First-principles data

When a free-standing (101) film of 6 cation layers cut from tetragonal (P42/nmc) ZrO2 (indexed on a 3.6 × 3.6 × 5.2 Å cell, bare, doped with 1 La for Zr and 1 F for O per 45 Å² cell, dopants in the outermost cation layer) is calculated with LDA on r²SCAN+rVV10 geometries (remark: not checked against measurements), the La solution energy with hexagonal La$_{2}$O$_{3}$ and HF as sources and monoclinic ZrO$_{2}$ and H$_{2}$O as sinks is -2.910 eV per La and the change in vacuum-level offset upon doping (face nearer the dopants minus far face) is -0.41 eV.
We ran LDA on r²SCAN+rVV10 geometries on a vacuum-separated Hf$_{0.5}$Zr$_{0.5}$O$_{2}$ (001) slab containing 6 cation planes and constructed from the antipolar orthorhombic structure (space group Pbca) (indexed on a 10.0 × 5.2 × 5.1 Å cell, Hf and Zr in alternate planes, bare, doped with 1 La for Hf and 1 interstitial H per 53 Å² cell, dopants in the middle layers) (remark: not checked against measurements; includes a rearrangement of a face) and found that its solution energy relative to hexagonal La$_{2}$O$_{3}$, H$_{2}$O and monoclinic HfO$_{2}$ is 0.138 eV per La and its magnitude of the doping-induced change in the vacuum-level step is 0.17 eV.
When a vacuum-separated HfO$_{2}$ ($\bar{1}$11) slab containing 6 cation layers and constructed from the monoclinic structure (space group P21/c) (unpassivated slab, 2×1 in-plane supercell, 2 La in place of Hf and 1 missing O per 87 Å², dopants in the second cation plane) is calculated with r²SCAN+rVV10 (remark: not checked against measurements), the solution energy (hexagonal La$_{2}$O$_{3}$ consumed, monoclinic HfO$_{2}$ formed) is 1.112 eV per La and the change in vacuum-level offset upon doping (face nearer the dopants minus far face) is -0.18 eV.